Al4As4PSb (Imm2), at 2 GPa by PBEsol -> density of states N(E) averaged over approximately EF ± 0.2 eV 0.286 states/eV per atom